Simulation summary

crystal & space group & theory & result \\
\hline
Hg₃Te₂I₂ & I2₁3 & r²SCAN with spin-orbit coupling & VB-edge spin splitting Δv from r2SCAN 37 meV; conduction-band-edge spin splitting calculated with r²SCAN 3 meV; valley splitting energy at the top of the valence band with the r2SCAN meta-GGA 37 meV \\
Pb₂ReO₄F₃ & Cc & r²SCAN with spin-orbit coupling & VB-edge spin splitting Δv from r2SCAN 0.000 meV; conduction-band-edge spin splitting calculated with r²SCAN 129 meV; valley splitting energy at the top of the valence band with the r2SCAN meta-GGA 0.000 meV \\
TaIrSn & F-43m & r²SCAN with spin-orbit coupling & VB-edge spin splitting Δv from r2SCAN 65 meV; r2SCAN Rashba coefficient αR at the valence band maximum 0.40 eV Å; conduction-band-edge spin splitting calculated with r²SCAN 0.000 meV; CBM Rashba splitting parameter calculated with r²SCAN 0.00 eV Å; valley splitting energy at the top of the valence band with the r2SCAN meta-GGA 0.000 meV \\
AlSiTe3 & R-3 & r²SCAN with spin-orbit coupling & VB-edge spin splitting Δv from r2SCAN 0.000 meV; r2SCAN Rashba coefficient αR at the valence band maximum 0.00 eV Å; conduction-band-edge spin splitting calculated with r²SCAN 0.000 meV; CBM Rashba splitting parameter calculated with r²SCAN 0.00 eV Å; valley splitting energy at the top of the valence band with the r2SCAN meta-GGA 0.000 meV \\
IrTe₂Cl & Pca2₁ & r²SCAN with spin-orbit coupling & VB-edge spin splitting Δv from r2SCAN 112 meV; conduction-band-edge spin splitting calculated with r²SCAN 23 meV; valley splitting energy at the top of the valence band with the r2SCAN meta-GGA 0.000 meV \\
Sr(IO₃)₂ & P3̄ & r²SCAN with spin-orbit coupling & VB-edge spin splitting Δv from r2SCAN 0.000 meV; r2SCAN Rashba coefficient αR at the valence band maximum 0.00 eV Å; conduction-band-edge spin splitting calculated with r²SCAN 0.000 meV; CBM Rashba splitting parameter calculated with r²SCAN 0.00 eV Å; valley splitting energy at the top of the valence band with the r2SCAN meta-GGA 0.000 meV \\
RhGe₃P₃ & Cm & r²SCAN with spin-orbit coupling & VB-edge spin splitting Δv from r2SCAN 10 meV; conduction-band-edge spin splitting calculated with r²SCAN 2 meV; CBM Rashba splitting parameter calculated with r²SCAN 0.12 eV Å; fraction of the CBM spin texture along a single axis (r2SCAN) 96 %; r²SCAN-calculated overall uniaxial share of spin polarisation at the conduction band edge 68 % \\
LaBiAl₂O₆ & Pmc2₁ & r²SCAN with spin-orbit coupling & VB-edge spin splitting Δv from r2SCAN 3 meV; conduction-band-edge spin splitting calculated with r²SCAN 19 meV; valley splitting energy at the top of the valence band with the r2SCAN meta-GGA 0.000 meV \\
CaLu₂O₄ & Fd3̄m & r²SCAN with spin-orbit coupling & VB-edge spin splitting Δv from r2SCAN 0.000 meV; r2SCAN Rashba coefficient αR at the valence band maximum 0.00 eV Å; conduction-band-edge spin splitting calculated with r²SCAN 0.000 meV; CBM Rashba splitting parameter calculated with r²SCAN 0.00 eV Å; valley splitting energy at the top of the valence band with the r2SCAN meta-GGA 0.000 meV \\
Cs₃PtF & R3̄c & r²SCAN with spin-orbit coupling & VB-edge spin splitting Δv from r2SCAN 0.000 meV; r2SCAN Rashba coefficient αR at the valence band maximum 0.00 eV Å; conduction-band-edge spin splitting calculated with r²SCAN 0.000 meV; CBM Rashba splitting parameter calculated with r²SCAN 0.00 eV Å; valley splitting energy at the top of the valence band with the r2SCAN meta-GGA 0.000 meV \\
Hg3Te2Br2 & C2 & r²SCAN with spin-orbit coupling & VB-edge spin splitting Δv from r2SCAN 5 meV; r2SCAN Rashba coefficient αR at the valence band maximum 0.18 eV Å; fraction of the valence-band-edge spin texture along a single axis (r2SCAN) 75 %; overall single-axis fraction of the VBM spin texture (r2SCAN) 71 %; conduction-band-edge spin splitting calculated with r²SCAN 14 meV \\
Hg3Te2Cl2 & I213 & r²SCAN with spin-orbit coupling & VB-edge spin splitting Δv from r2SCAN 7 meV; conduction-band-edge spin splitting calculated with r²SCAN 15 meV; valley splitting energy at the top of the valence band with the r2SCAN meta-GGA 0.000 meV \\
Tl2AgCuTe2 & Pmn21 & r²SCAN with spin-orbit coupling & VB-edge spin splitting Δv from r2SCAN 25 meV; conduction-band-edge spin splitting calculated with r²SCAN 6 meV; CBM Rashba splitting parameter calculated with r²SCAN 0.53 eV Å; fraction of the CBM spin texture along a single axis (r2SCAN) 98 %; r²SCAN-calculated overall uniaxial share of spin polarisation at the conduction band edge 98 % \\
RbCa₂InBr₆ & Amm2 & r²SCAN with spin-orbit coupling & VB-edge spin splitting Δv from r2SCAN 5 meV; conduction-band-edge spin splitting calculated with r²SCAN 8 meV; CBM Rashba splitting parameter calculated with r²SCAN 0.14 eV Å; fraction of the CBM spin texture along a single axis (r2SCAN) 90 %; r²SCAN-calculated overall uniaxial share of spin polarisation at the conduction band edge 90 %; valley splitting energy at the top of the valence band with the r2SCAN meta-GGA 0.000 meV \\
Na₂BiSb & P2₁/c & r²SCAN with spin-orbit coupling & VB-edge spin splitting Δv from r2SCAN 0.000 meV; r2SCAN Rashba coefficient αR at the valence band maximum 0.00 eV Å; conduction-band-edge spin splitting calculated with r²SCAN 0.000 meV; CBM Rashba splitting parameter calculated with r²SCAN 0.00 eV Å; valley splitting energy at the top of the valence band with the r2SCAN meta-GGA 0.000 meV \\
BiB₃O₆ & C2 & r²SCAN with spin-orbit coupling & VB-edge spin splitting Δv from r2SCAN 46 meV; r2SCAN Rashba coefficient αR at the valence band maximum 0.36 eV Å; fraction of the valence-band-edge spin texture along a single axis (r2SCAN) 100 %; overall single-axis fraction of the VBM spin texture (r2SCAN) 100 %; conduction-band-edge spin splitting calculated with r²SCAN 99 meV \\
BiTeI & P3m1 & r²SCAN with spin-orbit coupling & VB-edge spin splitting Δv from r2SCAN 213 meV; r2SCAN Rashba coefficient αR at the valence band maximum 2.27 eV Å; fraction of the valence-band-edge spin texture along a single axis (r2SCAN) 50 %; overall single-axis fraction of the VBM spin texture (r2SCAN) 50 %; conduction-band-edge spin splitting calculated with r²SCAN 284 meV \\
SrCaPb & Pnma & r²SCAN with spin-orbit coupling & VB-edge spin splitting Δv from r2SCAN 0.000 meV; r2SCAN Rashba coefficient αR at the valence band maximum 0.00 eV Å; conduction-band-edge spin splitting calculated with r²SCAN 0.000 meV; CBM Rashba splitting parameter calculated with r²SCAN 0.00 eV Å; valley splitting energy at the top of the valence band with the r2SCAN meta-GGA 0.000 meV \\
bismuthinite (Bi₂S₃) & - & r²SCAN with spin-orbit coupling & VB-edge spin splitting Δv from r2SCAN 0.000 meV; r2SCAN Rashba coefficient αR at the valence band maximum 0.00 eV Å; conduction-band-edge spin splitting calculated with r²SCAN 0.000 meV; CBM Rashba splitting parameter calculated with r²SCAN 0.00 eV Å; valley splitting energy at the top of the valence band with the r2SCAN meta-GGA 0.000 meV \\
La₂BrCl₂ & C2/m & r²SCAN with spin-orbit coupling & VB-edge spin splitting Δv from r2SCAN 0.000 meV; r2SCAN Rashba coefficient αR at the valence band maximum 0.00 eV Å; conduction-band-edge spin splitting calculated with r²SCAN 0.000 meV; CBM Rashba splitting parameter calculated with r²SCAN 0.00 eV Å; valley splitting energy at the top of the valence band with the r2SCAN meta-GGA 0.000 meV \\
Os₃As₄Te₂ & Pnnm & r²SCAN with spin-orbit coupling & VB-edge spin splitting Δv from r2SCAN 0.000 meV; r2SCAN Rashba coefficient αR at the valence band maximum 0.00 eV Å; conduction-band-edge spin splitting calculated with r²SCAN 0.000 meV; CBM Rashba splitting parameter calculated with r²SCAN 0.00 eV Å; valley splitting energy at the top of the valence band with the r2SCAN meta-GGA 0.000 meV \\